Calculated properties

r2SCAN+rVV10 run on (10-12)-oriented Ag3 Ba6 K1 Te14 surface (P63/mcm) finished: γ_surf = 0.50 J/m2
r2SCAN meta-GGA run on Cu3 Na1 S8 (R-3) finished: average volume per atom = 17.3 A^3/atom
Boltzmann equation in PET-MAD, on a structure that the potential relaxed and DFT didn't run on Cs2Zn3Te4 (Ibam), temperature: 300 finished: isotropic average of the lattice thermal conductivity κl at room temperature from MLP-based BTE calculations = 0.69 W/m-K, κL along the highest-κL direction (BTE, MLIP, 300 K) = 0.82 W/m-K, phonon thermal conductivity κph in the direction where it is lowest, from the Boltzmann equation with an ML potential at room temperature = 0.49 W/m-K, κL,max/κL,min at room temperature (MLIP, BTE) = 1.69, κL,avg (300 K, isotopically pure, BTE, MLIP) = 0.70 W/m-K, MLIP-BTE average phonon linewidth normalized by frequency at room temperature = 3.12 %
r2SCAN+rVV10 run on (2 0 1)-oriented Au1 H3 K1 surface (Cmmm) finished: γ_surf = 0.23 J/m2
r2SCAN+rVV10 run on Mn1 Te7 Y2 (Cmcm) finished: average volume per atom = 30.4 A^3/atom
r2SCAN meta-GGA run on O4 Sn1 Zr1 (I41md) finished: bulk modulus = 209 GPa
r2SCAN meta-GGA run on Dy1 Mg1 Ni4 (F-43m) finished: plasma frequency anisotropy ωp,mid/ωp,max along the principal axes = 1, solar absorptance αs (flat surface) = 37 %, T_vis (daylight, 10 nm thick film) = 30 %, plasmonic figure of merit −ε′/ε″ at 633 nm = 0.67, 633 nm reflectivity = 67 %, reflectance difference between polarizations at 633 nm = 0 points
r2SCAN meta-GGA run on Ca3 Mg1 O1 (Pm-3m) finished: formation enthalpy = -1.24 eV atom⁻¹
HSE06 hybrid DFT run on zinc-blende ScN (F-43m) finished: formation enthalpy = -1.72 eV atom⁻¹ [experiment: ScN (Fm-3m): formation enthalpy = -68 kcal/mol (298 K)]
r2SCAN meta-GGA run on Ir2 Li1 Sn3 (P63/mmc) finished: magnetic moment = 0.00 μ_B/atom
r2SCAN meta-GGA run on Al4 Cu1 Sb3 Te2 (I-4m2) finished: mass per unit volume = 4.59 g/cc, energy relative to competing phases = 16 meV atom⁻¹, energy of cohesion = 3.37 eV atom⁻¹
HSE06 hybrid DFT run on TiTaIrPtSi2 (Pmm2) finished: average volume per atom = 16.9 A^3/atom
r2SCAN meta-GGA run on Be1 Ir2 Ru2 Si2 (Pnma) finished: magnetic moment = 0.00 μ_B/atom
r2SCAN+U run on O4 Rh1 V1 (Cmm2) finished: average volume per atom = 10.2 A^3/atom
strained cells' levels (r2SCAN, without spin-orbit coupling) run on As1 Ga1 Si2 Te6 (R3), temperature: 600, bands: hse06, carriers: holes, doping: 19 finished: deformation potential E_def of the valence band = 1.6 eV
r2SCAN meta-GGA run on Lu1 O6 Sb3 (Pc) finished: G-modulus = 30 GPa, modulus of elasticity in tension = 71 GPa